Simulation summary

We ran RPBE ΔSCF on r²SCAN+rVV10 geometries on a surface Mo atom (bonded to 10 Mo, and to 2 C and Ru of the adsorbate; 0.1 Å above the adsorbate-free surface's top heavy atom; one of 2 alike) beside intact adsorbed (2,4-dimethylpentadienyl)(ethylcyclopentadienyl)ruthenium on bare (110)-oriented molybdenum surface (coverage 0.89 per nm²) (remark: its lab check passed, but had no case like this; partly dissociated, with a bond stretched by over 18%) and found that its Mo 3d5/2 core-electron binding energy (CEBE) from E_F on a scale anchored to one measured line is 227.89 eV and its ΔE_B(Mo 3d5/2) relative to the substrate line is -0.01 eV.